Simulation summary

- Hg3Te2Br2 [I213]: r2SCAN+rVV10 average QTAIM atomic volume of Hg 25.9 Å³, average QTAIM atomic volume of Te 36.6 Å³, average QTAIM atomic volume of Br 34.3 Å³
- rhombohedral C6Ca: DFT-r2SCAN average QTAIM atomic volume of Ca 15.4 Å³, average QTAIM atomic volume of C 9.5 Å³
- Ba4Np3O12Y [#12]: r2SCAN+U average QTAIM atomic volume of Ba 24.3 Å³, average QTAIM atomic volume of Y 12.3 Å³, average QTAIM atomic volume of Np 15.6 Å³, average QTAIM atomic volume of O 15.1 Å³
- Fe4NbPd [#216]: DFT-r2SCAN average QTAIM atomic volume of Nb 14.1 Å³, average QTAIM atomic volume of Fe 12.0 Å³, average QTAIM atomic volume of Pd 17.4 Å³
- AuCa2Cu2 [#12]: DFT-r2SCAN average QTAIM atomic volume of Ca 15.0 Å³, average QTAIM atomic volume of Cu 24.4 Å³, average QTAIM atomic volume of Au 29.5 Å³
- Co7Ge6Ti4 [#229]: DFT-r2SCAN average QTAIM atomic volume of Ti 9.8 Å³, average QTAIM atomic volume of Co 12.5 Å³, average QTAIM atomic volume of Ge 15.6 Å³
- Au6SiSr2Zn [#166]: DFT-r2SCAN average QTAIM atomic volume of Sr 20.7 Å³, average QTAIM atomic volume of Au 27.0 Å³, average QTAIM atomic volume of Zn 13.1 Å³, average QTAIM atomic volume of Si 10.3 Å³
- Sr2Y2Ge2O [I4/mmm]: DFT-r2SCAN average QTAIM atomic volume of Sr 21.9 Å³, average QTAIM atomic volume of Y 15.7 Å³, average QTAIM atomic volume of Ge 44.4 Å³, average QTAIM atomic volume of O 14.3 Å³
- InS4Sb [#74]: DFT-r2SCAN average QTAIM atomic volume of In 15.1 Å³, average QTAIM atomic volume of Sb 15.1 Å³, average QTAIM atomic volume of S 28.4 Å³
- BaI8Sn3 [#166]: r2SCAN+rVV10 average QTAIM atomic volume of Ba 28.7 Å³, average QTAIM atomic volume of Sn 25.7 Å³, average QTAIM atomic volume of I 51.2 Å³
- ZnZr5 [#65]: DFT-r2SCAN average QTAIM atomic volume of Zr 21.2 Å³, average QTAIM atomic volume of Zn 23.0 Å³
- AuNNb2 [#63]: DFT-r2SCAN average QTAIM atomic volume of Nb 13.4 Å³, average QTAIM atomic volume of Au 20.6 Å³, average QTAIM atomic volume of N 9.9 Å³